Calculated properties

Crystal, Symmetry, Case, Theory, Remark, Result
wurtzite AlN, P63mc, "Ti on Al's site next to Zr on Al's site, charge +1, spin 1/2, about Cs symmetry, nucleus: Al with 4 N at 1.87 to 1.90 Å, 2.96 Å from the atom with the most spin, mean of 2 alike", HSE, -, quadrupole coupling eQVzz/h of ²⁷Al 3.74 MHz; field-gradient asymmetry η 0.74; net spin on the atom (in its Voronoi cell) 0.002 electrons
corundum (Al₂O₃), -, "F_O-F_O associate, charge +1, spin 1/2, about C2 symmetry, nucleus: Al with 4 O at 1.80 to 1.99 Å, with the most spin, mean of 2 alike", DD-PBE0 on HSE06 geometries, this charge is never the stable one, quadrupole coupling eQVzz/h of ²⁷Al -2.00 MHz; net spin on the atom (in its Voronoi cell) 0.231 electrons